Computed values

Formula  Symmetry  Functional  Result
monoclinic NdSeS  P2₁/c  r2SCAN meta-GGA  d_NN(Se–Se) 2.49 Å; Nd–S nearest-neighbor distance 2.88 Å
hexagonal MgRh₃B  P6₃/mmc  r2SCAN meta-GGA  colour parameter L* 83; color coordinate a* 0.00; color parameter b* 2; C*_ab 2
monoclinic MgZr₃N  C2/m  r2SCAN meta-GGA  plasma energy 2.11 eV; root-mean-square Fermi velocity 2.36 ×10⁵ m/s; product of resistivity and mean free path 28.6 ×10⁻¹⁶ Ω m²; minimum plasma frequency 1.81 eV; ħω_p (max) 2.47 eV; electrical resistivity times electron mean free path (ρ·λ) for transport along the best axis 22.7 ×10⁻¹⁶ Ω m²
orthorhombic CsCu₂Cl₃  Cmcm  r2SCAN+rVV10  Cs 5p orbital occupancy per atom 6.0; band center ε_5p − E_VBM of occupied Cs states -8.29 eV; Cu 3d orbital occupancy per atom 9.9; band center ε_3d − E_VBM of occupied Cu states -0.94 eV; Cl 3p orbital occupancy per atom 5.6; band center ε_3p − E_VBM of occupied Cl states -4.28 eV